Calculated properties

formula & case & theory & remark & initial-state contribution to the oxygen 1s binding-energy shift, averaged over the 8 sites bonded to 2 gallium and 1 zinc atoms and referenced to the average of all oxygen sites [eV] & initial-state contribution to the oxygen 1s binding-energy shift, averaged over the 4 sites bonded to 1 gallium and 2 zinc atoms and referenced to the average of all oxygen sites [eV] & initial-state contribution to the oxygen 1s binding-energy shift, averaged over the 9 sites bonded to 2 indium and 1 gallium atoms and referenced to the average of all oxygen sites [eV] & initial-state O 1s core-level shift (CLS) averaged over the 14 sites bonded to 2 In, 1 Ga and 1 Zn and referenced to the mean binding energy of all O sites [eV] & initial-state contribution to the oxygen 1s binding-energy shift, averaged over the 5 sites bonded to 2 indium and 1 zinc atoms and referenced to the average of all oxygen sites [eV] & initial-state contribution to the oxygen 1s binding-energy shift, averaged over the 4 sites bonded to 2 indium and 2 zinc atoms and referenced to the average of all oxygen sites [eV] \\
\hline
amorphous InGaZnO4 & 96 O atoms, defect-free, quenched sample 1 & r2SCAN meta-GGA & not checked against measurements; a learned potential made the glass & 0.06 & -0.31 & -0.07 & 0.20 & -0.51 & -0.17 \\